Calculated properties

vdW-DF-C09 predicts that a sheet of Bi4Sb2S9 has an electron affinity of 5.35 eV.